Simulation summary

1. gas-phase ion-pair formation e⁻ + GeMe3(OiPr) → GeMe3⁻ + OiPr⁺ (rearranged) + e⁻: B2GP-PLYP-D3(BJ)//ωB97X-D3(BJ) (remark: not checked against measurements) thermodynamic threshold energy at 0 K 8.58 eV
2. the gas-phase dissociative ionization e⁻ + C7F8 → C7F7 (SMILES F[C](F)c1c(F)c(F)c(F)c(F)c1F) + F⁺ + 2 e⁻, parent molecule: octafluorotoluene: B2GP-PLYP-D3(BJ)//ωB97X-D3(BJ) (remark: this method's mean absolute error is over its lab check's limit; spin-contaminated) thermodynamic threshold energy at 0 K 22.49 eV
3. loss of O⁻ from MoOBr₂ on gas-phase electron attachment to leave neutral MoBr₂: B2GP-PLYP-D3(BJ)//ωB97X-D3(BJ) (remark: not checked against measurements) thermodynamic threshold energy at 0 K 5.52 eV
4. the gas-phase dissociative ionization e⁻ + MoH(CO) → MoH⁺ + CO + 2 e⁻: B2GP-PLYP-D3(BJ)//ωB97X-D3(BJ) (remark: not checked against measurements) thermodynamic threshold energy at 0 K 8.49 eV
5. gas-phase dissociative electron attachment e⁻ + InMeCl → InMe + Cl⁻: CCSD(T)//ωB97X-D3(BJ) (remark: not checked against measurements) thermodynamic threshold energy at 0 K -0.85 eV
6. dissociative attachment of a free electron to SF₅Cl (gas phase, products SF₅⁻ and Cl): CCSD(T)//ωB97X-D3(BJ) (remark: not checked against measurements) thermodynamic threshold energy at 0 K -1.49 eV
7. the gas-phase dissociative electron attachment e⁻ + AlMe(NMe2)2 → Al(NMe2)2 + CH3⁻: B2GP-PLYP-D3(BJ)//ωB97X-D3(BJ) (remark: not checked against measurements) thermodynamic threshold energy at 0 K 3.58 eV
8. the gas-phase ion-pair formation e⁻ + PH2(NHMe) → PH(NHMe)⁺ + H⁻ + e⁻: B2GP-PLYP-D3(BJ)//ωB97X-D3(BJ) (remark: not checked against measurements) thermodynamic threshold energy at 0 K 9.53 eV
9. the gas-phase dissociative ionization e⁻ + SnMe3(dmp) → SnMe2(dmp)⁺ + CH3 + 2 e⁻, dmp: 3-dimethylaminopropyl: B2GP-PLYP-D3(BJ)//ωB97X-D3(BJ) (remark: not checked against measurements) thermodynamic threshold energy at 0 K 7.20 eV
10. dissociative electron ionisation of an isolated TaBr₂ molecule into TaBr⁺, atomic bromine and 2 outgoing electrons: ωB97M-V//ωB97X-D3(BJ) (remark: not checked against measurements; a ground state's spin is unsure) thermodynamic threshold energy at 0 K 11.71 eV
11. gas-phase dissociative electron attachment e⁻ + SnMe3(OSiH3) → SnMe2(OSiH3) + CH3⁻: B2GP-PLYP-D3(BJ)//ωB97X-D3(BJ) (remark: not checked against measurements) thermodynamic threshold energy at 0 K 2.94 eV
12. reaction HfOBr₂(g) + e⁻ → HfOBr⁺(g) + Br⁻(g) + e⁻: CCSD(T)//ωB97X-D3(BJ) (remark: not checked against measurements) thermodynamic threshold energy at 0 K 8.63 eV
13. gas-phase ion-pair formation e⁻ + Mo(iPrCp)H2 → MoH2⁺ (rearranged) + iPrCp⁻ + e⁻: B2GP-PLYP-D3(BJ)//ωB97X-D3(BJ) (remark: not checked against measurements) thermodynamic threshold energy at 0 K 8.87 eV
14. gas-phase ion-pair formation e⁻ + TiCp(NH2)2 → TiCp(NH2)⁺ + NH2⁻ + e⁻: B2GP-PLYP-D3(BJ)//ωB97X-D3(BJ) (remark: not checked against measurements) thermodynamic threshold energy at 0 K 9.23 eV
15. NH₂⁺ + BF₂ + 2e⁻ fragmentation channel of gas-phase BF₂(NH₂) under electron impact: PBE0-D3(BJ)//ωB97X-D3(BJ) (remark: not checked against measurements) thermodynamic threshold energy at 0 K 16.79 eV
16. dissociative electron capture by SeBr yielding Se⁻ + Br in the gas phase: ωB97M-V//ωB97X-D3(BJ) (remark: not checked against measurements) thermodynamic threshold energy at 0 K 0.25 eV
17. the gas-phase dissociative electron attachment e⁻ + MoHF3 → MoF3 + H⁻: CCSD(T)//ωB97X-D3(BJ) (remark: not checked against measurements) thermodynamic threshold energy at 0 K 1.71 eV
18. gas-phase ion-pair formation e⁻ + ZrMeF3 → ZrMeF2⁺ + F⁻ + e⁻: B2GP-PLYP-D3(BJ)//ωB97X-D3(BJ) (remark: not checked against measurements) thermodynamic threshold energy at 0 K 10.79 eV
19. gas-phase dissociative electron attachment e⁻ + Ir(MeCp)(CO)2 → Ir(CO)2 + MeCp⁻: PBE0-D3(BJ)//ωB97X-D3(BJ) (remark: not checked against measurements) thermodynamic threshold energy at 0 K 2.55 eV
20. dissociative attachment of a free electron to MoF₅ (gas phase, products MoF₄⁻ and F): PBE0-D3(BJ)//ωB97X-D3(BJ) (remark: not checked against measurements) thermodynamic threshold energy at 0 K 1.60 eV
21. the gas-phase dissociative electron attachment e⁻ + SiCl3(OCH2CF3) → SiCl2(OCH2CF3)⁻ + Cl: PBE0-D3(BJ)//ωB97X-D3(BJ) (remark: not checked against measurements) thermodynamic threshold energy at 0 K 1.83 eV
22. dissociative attachment of a free electron to NbOF (gas phase, products NbO⁻ and F): ωB97M-V//ωB97X-D3(BJ) (remark: not checked against measurements) thermodynamic threshold energy at 0 K 4.70 eV
23. the gas-phase dissociative ionization e⁻ + ScBr3 → ScBr2 + Br⁺ + 2 e⁻: r2SCAN-D4//ωB97X-D3(BJ) (remark: not checked against measurements) thermodynamic threshold energy at 0 K 16.40 eV
24. gas-phase electron-impact dissociative ionization LuBr₃ + e⁻ → Br⁺ + LuBr₂ + 2e⁻: PBE0-D3(BJ)//ωB97X-D3(BJ) (remark: not checked against measurements) thermodynamic threshold energy at 0 K 16.24 eV
25. the gas-phase ion-pair formation e⁻ + MoMeCl5 → MoCl5⁻ + CH3⁺ + e⁻: r2SCAN-D4//ωB97X-D3(BJ) (remark: not checked against measurements) thermodynamic threshold energy at 0 K 6.70 eV
26. the gas-phase dissociative electron attachment e⁻ + HfF4(PMe3) → HfF4⁻ + PMe3: B2GP-PLYP-D3(BJ)//ωB97X-D3(BJ) (remark: not checked against measurements) thermodynamic threshold energy at 0 K 0.62 eV
27. the gas-phase ion-pair formation e⁻ + SnH2Me2 → SnH2Me⁺ + CH3⁻ + e⁻: r2SCAN-D4//ωB97X-D3(BJ) (remark: not checked against measurements) thermodynamic threshold energy at 0 K 10.03 eV
28. the gas-phase dissociative electron attachment e⁻ + AlCl(NH2) → Al(NH2) + Cl⁻: B2GP-PLYP-D3(BJ)//ωB97X-D3(BJ) (remark: not checked against measurements) thermodynamic threshold energy at 0 K -0.19 eV
29. the gas-phase ion-pair formation e⁻ + SiMeCl3 → SiMeCl2⁺ + Cl⁻ + e⁻: ωB97M-V//ωB97X-D3(BJ) (remark: not checked against measurements) thermodynamic threshold energy at 0 K 8.43 eV
30. gas-phase dissociative electron attachment e⁻ + NbCl4(SMe) → NbCl4 + SMe⁻: B2GP-PLYP-D3(BJ)//ωB97X-D3(BJ) (remark: not checked against measurements) thermodynamic threshold energy at 0 K 0.57 eV
31. dissociative attachment of an electron to an isolated InF₃(thf) molecule to give atomic fluorine and an InF₂(thf)⁻ anion made up of loosely bound fragments, thf: tetrahydrofuran: B2GP-PLYP-D3(BJ)//ωB97X-D3(BJ) (remark: not checked against measurements) thermodynamic threshold energy at 0 K 2.06 eV
32. reaction WOS₂(g) + e⁻ → WOS⁺(g) + S⁻(g) + e⁻: ωB97M-V//ωB97X-D3(BJ) (remark: not checked against measurements) thermodynamic threshold energy at 0 K 10.78 eV